Simulation summary

A surface Cu atom (bonded to H and 9 Cu, and to Si of the adsorbate; level with the adsorbate-free surface's top heavy atom; one of 2 alike) beside intact adsorbed SiH2(NMe2)2 on clean Cu(111) surface (surface coverage 1.14 nm⁻²) was studied in r²SCAN+rVV10, where its Cu-H bond distance equals 1.64 Å, its shortest Cu-Cu bond distance equals 2.49 Å, its Cu-Cu bond length (max) equals 2.62 Å and its r(Cu_surf–Si_ads) equals 2.33 Å.